Crystal & Space group & Theory & Formation energy [eV atom⁻¹] \\
\hline
PbHgLi$_{2}$O$_{4}$ & I$\bar{4}$2m & PBEsol & -1.17 \\
In$_{2}$BC$_{2}$ & I4/mmm & optB86b-vdW & 0.76 \\